At the rev-vdW-DF2 level, N2H4* → 2 NH2* on CH2CHCH2-precovered Rh(111) (2.0 CH2CHCH2/nm²) (cell cross-section 1.01 nm^2) shows a N–N separation in the transition state of the bond undergoing scission of 1.94 angstrom, an absolute value of the transition-state imaginary frequency, frozen slab of 295 cm^-1, a q_ads(TS), net Bader charge of -0.08 e and a zero-point vibrational energy correction to the forward reaction barrier of -0.10 eV.
At the rev-vdW-DF2 level, N2* → 2 N* on NH-precovered Ir(111) (3.9 NH/nm²) (cell cross-section 1.03 nm^2) (remark: the barrier may be far too high, as the path may not begin at the reactant's lowest pose; counts from the reactant's rearranged layer; the top may be too high, as its layer is in a higher form than the reactant's; the search may have missed a lower arrangement of the layer) shows a N–N separation in the transition state of the bond undergoing scission of 1.80 angstrom, an absolute value of the transition-state imaginary frequency, frozen slab of 589 cm^-1, a q_ads(TS), net Bader charge of -1.10 e and a zero-point vibrational energy correction to the forward reaction barrier of -0.08 eV.
According to rev-vdW-DF2, N2* dissociation to 2 N* on Mo(110) pre-covered with 23.2 B atoms/nm² (cell cross-section 1.12 nm^2) has a N–N separation in the transition state of the bond undergoing scission of 1.76 angstrom, an absolute value of the transition-state imaginary frequency, frozen slab of 315 cm^-1, a q_ads(TS), net Bader charge of -3.08 e and a zero-point vibrational energy correction to the forward reaction barrier of -0.05 eV.
According to rev-vdW-DF2, N2* dissociation into 2 N* on the Co/Si-terminated CoSi2(110) surface (remark: a much lower path may exist) has a N–N separation in the transition state of the bond undergoing scission of 1.85 angstrom, an absolute value of the transition-state imaginary frequency, frozen slab of 371 cm^-1, a q_ads(TS), net Bader charge of -2.66 e and a zero-point vibrational energy correction to the forward reaction barrier of -0.06 eV.
At the rev-vdW-DF2 level, the decomposition of NH2N* to NH2* + N* on the Mo/N-terminated (001) surface of β-Mo2N shows a N–N separation in the transition state of the bond undergoing scission of 1.79 angstrom, an absolute value of the transition-state imaginary frequency, frozen slab of 482 cm^-1, a q_ads(TS), net Bader charge of -1.08 e and a zero-point vibrational energy correction to the forward reaction barrier of -0.08 eV.
At the rev-vdW-DF2 level, N2H4* → 2 NH2* on NH-precovered Ru(0001) (9.8 NH/nm²) (cell cross-section 1.02 nm^2) (remark: the barrier may be too high, as the path starts above the reactants' lowest state; the layer rearranges into a higher form than its reference, and a lower one may exist) shows a N–N separation in the transition state of the bond undergoing scission of 1.77 angstrom, an absolute value of the transition-state imaginary frequency, frozen slab of 479 cm^-1, a q_ads(TS), net Bader charge of -0.11 e and a zero-point vibrational energy correction to the forward reaction barrier of -0.09 eV.